DFT results

1. reaction 26 TiSi(s) + Ti(N(CH3)2)3Cp(g) → 13 TiSi2(s) + 11 TiC(s) + 3 TiN(s) + 23/2 H2(g): rev-vdW-DF2 (remark: this method missed its lab check, putting depositions too far uphill) electronic contribution to the reaction energy -9.34 eV, Gibbs free energy of reaction at 200 °C and 1 bar partial pressure of each gas -17.86 eV, Gibbs free energy of reaction at 300 °C and 1 bar partial pressure of each gas -19.06 eV, Gibbs free energy of reaction at 400 °C and 1 bar partial pressure of each gas -20.28 eV
2. the reaction 2 Cu(s) + Cu(P(CH3)3)(acac)(g) → Cu3P(s) + 3 C(s) + CO2(g) + 4 CH4(g), acac: acetylacetonate: r2SCAN+rVV10//rev-vdW-DF2 (remark: this method missed its lab check, putting depositions too far uphill) electronic contribution to the reaction energy -2.42 eV, Gibbs free energy of reaction at 200 °C and 1 bar partial pressure of each gas -5.05 eV, Gibbs free energy of reaction at 300 °C and 1 bar partial pressure of each gas -5.55 eV, Gibbs free energy of reaction at 400 °C and 1 bar partial pressure of each gas -6.03 eV
3. reaction TiCpCl3(g) + 7/6 Si3H8(g) → TiSi2(s) + 3/2 SiCl2(g) + 5/2 C2H2(g) + 14/3 H2(g): RPBE//rev-vdW-DF2 (remark: this method missed its lab check, putting depositions too far uphill) electronic contribution to the reaction energy 7.32 eV, Gibbs free energy of reaction at 200 °C and 1 bar partial pressure of each gas 2.82 eV, Gibbs free energy of reaction at 300 °C and 1 bar partial pressure of each gas 2.00 eV, Gibbs free energy of reaction at 400 °C and 1 bar partial pressure of each gas 1.16 eV
4. reaction Cu(hfac)(vtms)(g) + 21/8 O3(g) → Cu(s) + vtms(g) + 5/4 CF4(g) + 7/8 CO2(g) + 23/8 CO(g) + 21/8 O2(g) + HF(g), hfac: hexafluoroacetylacetonate, vtms: vinyltrimethylsilane, SiC5H12: RPBE//rev-vdW-DF2 (remark: this method missed its lab check, putting depositions too far uphill) electronic contribution to the reaction energy -8.23 eV, Gibbs free energy of reaction at 200 °C and 1 bar partial pressure of each gas -12.98 eV, Gibbs free energy of reaction at 300 °C and 1 bar partial pressure of each gas -13.90 eV, Gibbs free energy of reaction at 400 °C and 1 bar partial pressure of each gas -14.82 eV
5. reaction Hf(N(CH3)2)4(g) + SiH3CH3(g) → HfSi(s) + 4 CH3NCH2(g) + 3 H2(g) + CH4(g): optB88-vdW//rev-vdW-DF2 (remark: this method missed its lab check, putting depositions too far uphill) electronic contribution to the reaction energy 4.94 eV, Gibbs free energy of reaction at 200 °C and 1 bar partial pressure of each gas 0.53 eV, Gibbs free energy of reaction at 300 °C and 1 bar partial pressure of each gas -0.26 eV, Gibbs free energy of reaction at 400 °C and 1 bar partial pressure of each gas -1.04 eV
6. the reaction Pt(MeCp)(CH3)3(g) + CH3CH(CH3)OH(g) → Pt(s) + cyclo[C(CH2)CHCHCHCH](g) + CH3C(CH3)O(g) + 3 CH4(g): r2SCAN+rVV10//rev-vdW-DF2 (remark: this method missed its lab check, putting depositions too far uphill) electronic contribution to the reaction energy -1.10 eV, Gibbs free energy of reaction at 200 °C and 1 bar partial pressure of each gas -3.26 eV, Gibbs free energy of reaction at 300 °C and 1 bar partial pressure of each gas -3.65 eV, Gibbs free energy of reaction at 400 °C and 1 bar partial pressure of each gas -4.04 eV
7. the reaction Ti(CH3)2Cp2(g) + SiH3N(CH3)2(g) → TiSi(s) + 16/7 CpH(g) + HN(CH3)2(g) + H2(g) + 4/7 CH4(g): RPBE//rev-vdW-DF2 (remark: this method missed its lab check, putting depositions too far uphill) electronic contribution to the reaction energy 0.10 eV, Gibbs free energy of reaction at 200 °C and 1 bar partial pressure of each gas -1.78 eV, Gibbs free energy of reaction at 300 °C and 1 bar partial pressure of each gas -2.16 eV, Gibbs free energy of reaction at 400 °C and 1 bar partial pressure of each gas -2.52 eV
8. reaction 1/2 [Cu(iPr-amd)]2(g) + 2 Al(CH3)3(g) → CuAl(s) + Al(iPr-amd)(CH3)2(g) + 4 CH3(g), iPr-amd: N,N'-diisopropylacetamidinate: rev-vdW-DF2 (remark: this method missed its lab check, putting depositions too far uphill) electronic contribution to the reaction energy 4.67 eV, Gibbs free energy of reaction at 200 °C and 1 bar partial pressure of each gas 2.80 eV, Gibbs free energy of reaction at 300 °C and 1 bar partial pressure of each gas 2.47 eV, Gibbs free energy of reaction at 400 °C and 1 bar partial pressure of each gas 2.15 eV
9. reaction Ir(CH2CHCH2)(CO)3(g) + 17/2 O3(g) → Ir(s) + 3 CO2(g) + 3 CO(g) + 17/2 O2(g) + 5/2 H2O(g): optB88-vdW//rev-vdW-DF2 (remark: this method missed its lab check, putting depositions too far uphill) electronic contribution to the reaction energy -27.74 eV, Gibbs free energy of reaction at 200 °C and 1 bar partial pressure of each gas -32.77 eV, Gibbs free energy of reaction at 300 °C and 1 bar partial pressure of each gas -33.82 eV, Gibbs free energy of reaction at 400 °C and 1 bar partial pressure of each gas -34.85 eV
10. reaction Co(s) + Al(CH3)3(g) → CoAl(s) + 3/4 C(s) + 9/4 CH4(g): r2SCAN+rVV10//rev-vdW-DF2 (remark: this method missed its lab check, putting depositions too far uphill) electronic contribution to the reaction energy -2.38 eV, Gibbs free energy of reaction at 200 °C and 1 bar partial pressure of each gas -2.67 eV, Gibbs free energy of reaction at 300 °C and 1 bar partial pressure of each gas -2.73 eV, Gibbs free energy of reaction at 400 °C and 1 bar partial pressure of each gas -2.79 eV
11. reaction Co(Me-amd)2(g) + 2 SiH4(g) → CoSi2(s) + 2 CH3CHNCH3(g) + 2 HCN(g) + 5 H2(g), Me-amd: N,N'-dimethylacetamidinate: optB88-vdW//rev-vdW-DF2 (remark: this method missed its lab check, putting depositions too far uphill) electronic contribution to the reaction energy 1.18 eV, Gibbs free energy of reaction at 200 °C and 1 bar partial pressure of each gas -3.03 eV, Gibbs free energy of reaction at 300 °C and 1 bar partial pressure of each gas -3.79 eV, Gibbs free energy of reaction at 400 °C and 1 bar partial pressure of each gas -4.55 eV
12. the reaction Ni(EtCp)2(g) + 5/2 (CH3)3CNH2(g) → Ni(s) + 43/4 C2H4(g) + 5/2 HCN(g): rev-vdW-DF2 (remark: this method missed its lab check, putting depositions too far uphill) electronic contribution to the reaction energy 11.72 eV, Gibbs free energy of reaction at 200 °C and 1 bar partial pressure of each gas 3.14 eV, Gibbs free energy of reaction at 300 °C and 1 bar partial pressure of each gas 1.57 eV, Gibbs free energy of reaction at 400 °C and 1 bar partial pressure of each gas 0.01 eV
13. the reaction W(CH3)6(g) + 3 CH3OH(g) → W(s) + 3 HCHO(g) + 6 CH4(g): rev-vdW-DF2 (remark: this method missed its lab check, putting depositions too far uphill) electronic contribution to the reaction energy -3.75 eV, Gibbs free energy of reaction at 200 °C and 1 bar partial pressure of each gas -7.16 eV, Gibbs free energy of reaction at 300 °C and 1 bar partial pressure of each gas -7.79 eV, Gibbs free energy of reaction at 400 °C and 1 bar partial pressure of each gas -8.40 eV
14. reaction CoCp2(g) + 20/3 O3(g) → Co(s) + 10 CO2(g) + 5 H2(g): optB88-vdW//rev-vdW-DF2 (remark: this method missed its lab check, putting depositions too far uphill) electronic contribution to the reaction energy -50.42 eV, Gibbs free energy of reaction at 200 °C and 1 bar partial pressure of each gas -55.20 eV, Gibbs free energy of reaction at 300 °C and 1 bar partial pressure of each gas -56.10 eV, Gibbs free energy of reaction at 400 °C and 1 bar partial pressure of each gas -56.99 eV
15. the reaction Rh(acac)(cod)(g) + 21/2 O3(g) → Rh(s) + 11 CO2(g) + 2 CO(g) + 19/2 H2O(g), acac: acetylacetonate, cod: 1,5-cyclooctadiene: r2SCAN+rVV10//rev-vdW-DF2 (remark: this method missed its lab check, putting depositions too far uphill) electronic contribution to the reaction energy -80.64 eV, Gibbs free energy of reaction at 200 °C and 1 bar partial pressure of each gas -88.20 eV, Gibbs free energy of reaction at 300 °C and 1 bar partial pressure of each gas -89.81 eV, Gibbs free energy of reaction at 400 °C and 1 bar partial pressure of each gas -91.40 eV
16. the reaction MoO2(acac)2(g) + 11 N2H4(g) → Mo(s) + 4 HCN(g) + 6 CO(g) + 18 NH3(g), acac: acetylacetonate: RPBE//rev-vdW-DF2 (remark: this method missed its lab check, putting depositions too far uphill) electronic contribution to the reaction energy -5.29 eV, Gibbs free energy of reaction at 200 °C and 1 bar partial pressure of each gas -18.39 eV, Gibbs free energy of reaction at 300 °C and 1 bar partial pressure of each gas -20.83 eV, Gibbs free energy of reaction at 400 °C and 1 bar partial pressure of each gas -23.26 eV
17. reaction Sc(Me-amd)Cp2(g) + SiH4(g) → ScSi(s) + 5/2 CpH(g) + 3/2 HCN(g) + 13/4 H2(g) + 1/4 N2(g), Me-amd: N,N'-dimethylacetamidinate: optB88-vdW//rev-vdW-DF2 (remark: this method missed its lab check, putting depositions too far uphill) electronic contribution to the reaction energy 5.98 eV, Gibbs free energy of reaction at 200 °C and 1 bar partial pressure of each gas 1.82 eV, Gibbs free energy of reaction at 300 °C and 1 bar partial pressure of each gas 1.07 eV, Gibbs free energy of reaction at 400 °C and 1 bar partial pressure of each gas 0.34 eV
18. reaction 11 HfCpCl3(g) + 1/2 Si2Cl6(g) → Hf2Si(s) + 9 HfCl4(g) + 55/2 C2H2(g): RPBE//rev-vdW-DF2 (remark: this method missed its lab check, putting depositions too far uphill) electronic contribution to the reaction energy 60.83 eV, Gibbs free energy of reaction at 200 °C and 1 bar partial pressure of each gas 38.26 eV, Gibbs free energy of reaction at 300 °C and 1 bar partial pressure of each gas 34.13 eV, Gibbs free energy of reaction at 400 °C and 1 bar partial pressure of each gas 29.98 eV
19. reaction TaCp(CO)4(g) + 2 SiH3N(CH3)2(g) → TaSi2(s) + 2 CH3NCH2(g) + 5/2 C2H4(g) + 4 CO(g) + 3/2 H2(g): rev-vdW-DF2 (remark: this method missed its lab check, putting depositions too far uphill) electronic contribution to the reaction energy 5.10 eV, Gibbs free energy of reaction at 200 °C and 1 bar partial pressure of each gas 0.00 eV, Gibbs free energy of reaction at 300 °C and 1 bar partial pressure of each gas -0.99 eV, Gibbs free energy of reaction at 400 °C and 1 bar partial pressure of each gas -1.96 eV
20. the reaction 19/16 Mo5Si3(s) + MoF5(g) → 37/16 Mo3Si(s) + 5/4 SiF4(g): r2SCAN+rVV10//rev-vdW-DF2 (remark: this method missed its lab check, putting depositions too far uphill) electronic contribution to the reaction energy -5.09 eV, Gibbs free energy of reaction at 200 °C and 1 bar partial pressure of each gas -4.94 eV, Gibbs free energy of reaction at 300 °C and 1 bar partial pressure of each gas -4.91 eV, Gibbs free energy of reaction at 400 °C and 1 bar partial pressure of each gas -4.89 eV
21. reaction Ni(EtCp)2(g) + SiH3Cl(g) → NiSi(s) + 2 cyclo[C(CHCH3)CHCHCHCH](g) + 2 H2(g) + HCl(g): rev-vdW-DF2 (remark: this method missed its lab check, putting depositions too far uphill) electronic contribution to the reaction energy 0.98 eV, Gibbs free energy of reaction at 200 °C and 1 bar partial pressure of each gas -1.24 eV, Gibbs free energy of reaction at 300 °C and 1 bar partial pressure of each gas -1.63 eV, Gibbs free energy of reaction at 400 °C and 1 bar partial pressure of each gas -2.03 eV
22. overall reaction TiI4(g) + 4/3 (CH3)2NNH2(g) -> TiN(s) + 4/3 CH3NCH2(g) + 1/6 N2(g) + 4 HI(g): r2SCAN+rVV10//rev-vdW-DF2 (remark: this method missed its lab check, putting depositions too far uphill) electronic contribution to the reaction energy 1.68 eV, Gibbs free energy of reaction at 200 °C and 1 bar partial pressure of each gas -1.01 eV, Gibbs free energy of reaction at 300 °C and 1 bar partial pressure of each gas -1.44 eV, Gibbs free energy of reaction at 400 °C and 1 bar partial pressure of each gas -1.87 eV
23. reaction Zr(CH3O)(MeCp)2(CH3)(g) + 2/3 Si3H8(g) → ZrSi2(s) + MeCpH(g) + cyclo[C(CH2)CHCHCHCH](g) + 1/2 C2H4(g) + HCHO(g) + 11/3 H2(g), MeCpH: 1-methylcyclopentadiene: optB88-vdW//rev-vdW-DF2 (remark: this method missed its lab check, putting depositions too far uphill) electronic contribution to the reaction energy 4.46 eV, Gibbs free energy of reaction at 200 °C and 1 bar partial pressure of each gas 0.64 eV, Gibbs free energy of reaction at 300 °C and 1 bar partial pressure of each gas -0.04 eV, Gibbs free energy of reaction at 400 °C and 1 bar partial pressure of each gas -0.72 eV
24. the reaction MoOCl4(g) + 3 SiH3N(CH3)2(g) → MoSi2(s) + SiCl4(g) + 3 CH3NCH2(g) + 5 H2(g) + H2O(g): optB88-vdW//rev-vdW-DF2 (remark: this method missed its lab check, putting depositions too far uphill) electronic contribution to the reaction energy 0.93 eV, Gibbs free energy of reaction at 200 °C and 1 bar partial pressure of each gas -2.97 eV, Gibbs free energy of reaction at 300 °C and 1 bar partial pressure of each gas -3.68 eV, Gibbs free energy of reaction at 400 °C and 1 bar partial pressure of each gas -4.39 eV
25. reaction Co(EtCp)2(g) + AlCl3(g) + 13/2 H2(g) → CoAl(s) + 7 C2H4(g) + 3 HCl(g): optB88-vdW//rev-vdW-DF2 (remark: this method missed its lab check, putting depositions too far uphill) electronic contribution to the reaction energy 3.78 eV, Gibbs free energy of reaction at 200 °C and 1 bar partial pressure of each gas 2.37 eV, Gibbs free energy of reaction at 300 °C and 1 bar partial pressure of each gas 1.96 eV, Gibbs free energy of reaction at 400 °C and 1 bar partial pressure of each gas 1.58 eV
26. reaction 5 MoF5(g) + 34/3 SiH3CH3(g) → Mo5Si3(s) + 25/3 SiF3CH3(g) + 31/2 H2(g) + 3 CH4(g): r2SCAN+rVV10//rev-vdW-DF2 (remark: this method missed its lab check, putting depositions too far uphill) electronic contribution to the reaction energy -36.83 eV, Gibbs free energy of reaction at 200 °C and 1 bar partial pressure of each gas -40.79 eV, Gibbs free energy of reaction at 300 °C and 1 bar partial pressure of each gas -41.56 eV, Gibbs free energy of reaction at 400 °C and 1 bar partial pressure of each gas -42.37 eV
27. the reaction 2 Ni(dmap)2(g) + SiH2I2(g) → Ni2Si(s) + 2 Hdmap(g) + 2 CH3N(CH3)CH2C(CH3)O(g) + H2(g) + I2(g), Hdmap: 1-dimethylamino-2-propanol, dmap: 1-dimethylamino-2-propoxide: r2SCAN+rVV10//rev-vdW-DF2 (remark: this method missed its lab check, putting depositions too far uphill) electronic contribution to the reaction energy 0.45 eV, Gibbs free energy of reaction at 200 °C and 1 bar partial pressure of each gas -2.59 eV, Gibbs free energy of reaction at 300 °C and 1 bar partial pressure of each gas -3.18 eV, Gibbs free energy of reaction at 400 °C and 1 bar partial pressure of each gas -3.76 eV
28. reaction 13/2 [AlH(CH3)2]2(g) + [NiCl2]2(g) → Ni2Al3(s) + 6 Al(CH3)3(g) + 4 Al(CH3)2Cl(g) + 13/2 H2(g): optB88-vdW//rev-vdW-DF2 (remark: this method missed its lab check, putting depositions too far uphill) electronic contribution to the reaction energy -4.81 eV, Gibbs free energy of reaction at 200 °C and 1 bar partial pressure of each gas -11.08 eV, Gibbs free energy of reaction at 300 °C and 1 bar partial pressure of each gas -12.28 eV, Gibbs free energy of reaction at 400 °C and 1 bar partial pressure of each gas -13.48 eV
29. reaction Ru(dmbd)(CO)3(g) + 2 HCHO(g) → Ru(s) + 3 C2H2(g) + 5 CO(g) + 4 H2(g), dmbd: 2,3-dimethylbutadiene: optB88-vdW//rev-vdW-DF2 (remark: this method missed its lab check, putting depositions too far uphill) electronic contribution to the reaction energy 11.06 eV, Gibbs free energy of reaction at 200 °C and 1 bar partial pressure of each gas 3.78 eV, Gibbs free energy of reaction at 300 °C and 1 bar partial pressure of each gas 2.51 eV, Gibbs free energy of reaction at 400 °C and 1 bar partial pressure of each gas 1.24 eV
30. reaction 2 HfSi(s) + SiH2I2(g) → 3/2 HfSi2(s) + 1/2 HfI4(g) + H2(g): rev-vdW-DF2 (remark: this method missed its lab check, putting depositions too far uphill) electronic contribution to the reaction energy -0.69 eV, Gibbs free energy of reaction at 200 °C and 1 bar partial pressure of each gas -0.93 eV, Gibbs free energy of reaction at 300 °C and 1 bar partial pressure of each gas -0.97 eV, Gibbs free energy of reaction at 400 °C and 1 bar partial pressure of each gas -1.02 eV
31. overall reaction HfBr4(g) + 4 SiH2Cl2(g) = HfSi2(s) + 2 SiBr2(g) + 8 HCl(g): rev-vdW-DF2 (remark: this method missed its lab check, putting depositions too far uphill) electronic contribution to the reaction energy 9.31 eV, Gibbs free energy of reaction at 200 °C and 1 bar partial pressure of each gas 6.02 eV, Gibbs free energy of reaction at 300 °C and 1 bar partial pressure of each gas 5.38 eV, Gibbs free energy of reaction at 400 °C and 1 bar partial pressure of each gas 4.73 eV
32. the reaction 5 Ni(dmap)2(g) + 3 AlI3(g) → Ni5Al3(s) + 5 Hdmap(g) + 5 CH3N(CH3)CH2C(CH3)O(g) + 9/2 I2(g), Hdmap: 1-dimethylamino-2-propanol, dmap: 1-dimethylamino-2-propoxide: r2SCAN+rVV10//rev-vdW-DF2 (remark: this method missed its lab check, putting depositions too far uphill) electronic contribution to the reaction energy 6.37 eV, Gibbs free energy of reaction at 200 °C and 1 bar partial pressure of each gas -0.53 eV, Gibbs free energy of reaction at 300 °C and 1 bar partial pressure of each gas -1.88 eV, Gibbs free energy of reaction at 400 °C and 1 bar partial pressure of each gas -3.20 eV